Computed values

At the LDA level, the Al5 Ir6 Zr1(010) surface (Cmmm) (12.5 Å film) shows a N(E) within ~0.2 eV of EF of 0.561 states/eV per atom. At the BEEF-vdW level, MgScHf (P4/nmm) shows a N(E) within ~0.2 eV of EF of 0.922 states/eV per atom. At the PBEsol+SOC level, a (001)-oriented film of Al3 Fe4 (about 10 Å thick ({100} on the underlying cubic axes)) shows a N(E) within ~0.2 eV of EF of 0.725 states/eV per atom, a highest spin moment of any atom of 2.009 μ_B and a largest single-atom μ_orb (magnitude) of 0.051 μ_B. According to HISS, the Cu1 Ir8(100) surface (I4/mmm) (12.1 Å film) has a N(E) within ~0.2 eV of EF of 0.749 states/eV per atom. At the r²SCAN level, the Ag1 Al4 Ge2 La1(10-10) surface (R-3m) (4.9 Å film) shows a N(E) within ~0.2 eV of EF of 0.582 states/eV per atom. According to MS0, the Bi1 Ir1 Y1(10-10) surface (P-62m) (19.7 Å film) has a N(E) within ~0.2 eV of EF of 0.521 states/eV per atom. According to PBEsol, the Ni5 Ru4 V4(100) surface (I4/m) (13.8 Å film) has a N(E) within ~0.2 eV of EF of 1.011 states/eV per atom. At the HISS level, C1 Ge6 Si1 (Cm) shows a N(E) within ~0.2 eV of EF of 0.018 states/eV per atom. At the LDA level, a (010)-oriented film of Ag1 In5 (about 13 Å thick) (remark: doubtful) shows a N(E) within ~0.2 eV of EF of 0.390 states/eV per atom. At the PBEsol level, Au2 Rh1 Sc1 (I-4m2) shows a N(E) within ~0.2 eV of EF of 0.427 states/eV per atom, a ⟨vF⟩ of 4.797 10⁵ m/s, a G_Hill of 64.76 GPa, a polycrystalline Young's modulus (Hill) of 172.5 GPa, an elastic stiffness constant C11 of 219.9 GPa and an elastic stiffness constant C12 of 147.1 GPa. At the HSE06 level, the Mg2 Pd1 Sn2(001) surface (I4₁/amd) (4.9 Å film) (remark: doubtful) shows a N(E) within ~0.2 eV of EF of 0.482 states/eV per atom. According to r²SCAN+SOC, the C1 Ga1 Hf2(11-20) surface (P6₃/mmc) (8.1 Å film) has a N(E) within ~0.2 eV of EF of 0.643 states/eV per atom. At the TM level, the (10-11) surface of Rh2AgSn4 (R-3m) (7.3 Å film) shows a N(E) within ~0.2 eV of EF of 0.523 states/eV per atom. At the r²SCAN level, the Co2 Si2 W1(100) surface (I4/mmm) (3.5 Å film) shows a N(E) within ~0.2 eV of EF of 0.710 states/eV per atom, a spin polarisation near the Fermi level of -6.61 % and a highest spin moment of any atom of 1.392 μ_B. According to HSE12s, the Fe1 Sc1 Si1(100) surface (P4/nmm) (7.8 Å film) has a N(E) within ~0.2 eV of EF of 0.394 states/eV per atom, a spin polarisation near the Fermi level of 5.48 % and a highest spin moment of any atom of 2.838 μ_B. At the optPBE-vdW level, the Co1 Ni2 Zn1(110) surface (P4/mmm) (7.1 Å film) shows a N(E) within ~0.2 eV of EF of 0.989 states/eV per atom, a spin polarisation near the Fermi level of -61.08 % and a highest spin moment of any atom of 1.861 μ_B. According to PBEsol, the Cr3 V2 W1(100) surface (Cmmm) (4.1 Å film) has a N(E) within ~0.2 eV of EF of 1.503 states/eV per atom. According to r²SCAN+rVV10, the La3 Ni1 Pt2 Sn3(10-10) surface (P-62m) (13.1 Å film) has a N(E) within ~0.2 eV of EF of 0.481 states/eV per atom. At the r²SCAN level, Cu1 Hf1 Zn1 (P-6m2) shows a N(E) within ~0.2 eV of EF of 0.708 states/eV per atom and a ⟨vF⟩ of 4.764 10⁵ m/s. According to vdW-DF2, Ag1 Mg4 Pd1 Pt2 (R-3m) has a N(E) within ~0.2 eV of EF of 0.330 states/eV per atom. At the r²SCAN level, the Al4 Co3(11-20) surface (R3m) (6.8 Å film) shows a N(E) within ~0.2 eV of EF of 0.502 states/eV per atom, a spin polarisation near the Fermi level of -27.72 % and a highest spin moment of any atom of 1.872 μ_B. According to PBEsol, the Co6 Nb6 Ta1(10-11) surface (R-3m) (4.2 Å film) has a N(E) within ~0.2 eV of EF of 1.345 states/eV per atom, a spin polarisation near the Fermi level of -1.89 % and a highest spin moment of any atom of 0.644 μ_B. At the r²SCAN level, the (100) surface of BaCu2Sb2 (P4/nmm) (9.3 Å film) shows a N(E) within ~0.2 eV of EF of 0.423 states/eV per atom. According to PBEsol, Au8 Pd1 (I4/mmm) has a N(E) within ~0.2 eV of EF of 0.290 states/eV per atom, a G_Hill of 27.29 GPa, a polycrystalline Young's modulus (Hill) of 77.90 GPa, an elastic stiffness constant C11 of 224.5 GPa, an elastic stiffness constant C12 of 147.6 GPa and an elastic stiffness constant C13 of 167.7 GPa. At the r²SCAN+SOC level, the P1 Rh1 Ta1(010) surface (Pnma) (5.6 Å film) shows a N(E) within ~0.2 eV of EF of 0.646 states/eV per atom. According to r²SCAN+SOC, the (110) surface of BaLa2Zn3 (P4/mmm) (10.7 Å film) (remark: doubtful) has a N(E) within ~0.2 eV of EF of 0.781 states/eV per atom. At the r²SCAN level, Ag1 Au2 Ga2 Sc1 (P-3m1) shows a N(E) within ~0.2 eV of EF of 0.461 states/eV per atom. According to rev-vdW-DF2, a two-dimensional (2D) nanosheet of 1T-TiS₂ (1 layer) has a N(E) within ~0.2 eV of EF of 0.211 states/eV per atom. At the HSE06 level, the (110) surface of MgSc3Ir2 (P4/mmm) (4.4 Å film) shows a N(E) within ~0.2 eV of EF of 0.713 states/eV per atom. According to HSE06, the Mo1 Nb1 Ta1 W1(110) surface (P4mm) (9.0 Å film) has a N(E) within ~0.2 eV of EF of 0.700 states/eV per atom. According to PBEsol, N1 Ta1 W1 (P4/nmm) has a N(E) within ~0.2 eV of EF of 0.259 states/eV per atom, a G_Hill of 190.1 GPa, a polycrystalline Young's modulus (Hill) of 481.6 GPa, an elastic stiffness constant C11 of 606.2 GPa, an elastic stiffness constant C12 of 239.0 GPa and an elastic stiffness constant C13 of 205.3 GPa. According to HSE06, the Al1 La5 Zn4(110) surface (P4/mmm) (10.4 Å film) has a N(E) within ~0.2 eV of EF of 0.718 states/eV per atom.